First-principles data

r2SCAN gives Sr$_{3}$MoN$_{4}$ in Pbca, orthorhombic a magnetic moment of 0.00 μB/atom.

r2SCAN gives a (012) slab of ordered CuTe$_{0.75}$Se$_{0.25}$ in Pmn2$_{1}$, orthorhombic a surface energy per unit area of 0.28 J m-2.